First-principles data

## uncovered (111) face of iridium, surface Ir atom (bonded to 9 Ir, and to C of the adsorbate; 0.2 Å above the adsorbate-free surface's top heavy atom; one of 2 alike) beside intact adsorbed aniline, surface coverage 0.98 nm⁻²
r2SCAN ΔSCF on r2SCAN+rVV10 geometries results
remark: its lab check passed, but had no case like this
Ir 4f7/2 core-level binding energy relative to E_F (calibrated against one experimental peak): 60.41 eV
ΔBE(Ir 4f7/2) vs. the substrate peak: -0.40 eV
initial-state contribution to the Ir 4f7/2 core-level shift relative to the substrate peak: -0.50 eV
final-state contribution to the Ir 4f7/2 core-level shift relative to the substrate peak: 0.10 eV